Simulation summary

Calculations on the V_N–Mn_Ga center in alpha-GaN (charge -1, spin 2, about C1 symmetry, nucleus: Ga with 3 N at 1.96 to 2.00 Å, 2.82 Å from the atom with the most spin) with PBEsol on HSE06 geometries (remark: may be spin-contaminated; the isotropic part lacks core polarization) yield a ⁶⁹Ga isotropic hyperfine coupling of -44.5 MHz and a Ga-69 dipolar hyperfine constant A_dip (A∥ = A_iso + 2A_dip) of -2.01 MHz.